Q: What does r²SCAN give for Ba2MgTe3O12 in R-3m, #166?
A: The volume is 14.6 Å³/atom.

Q: What does r²SCAN+rVV10 give for TlPbPuBr6 in P-31c, #163?
A: The volume is 37.8 Å³/atom.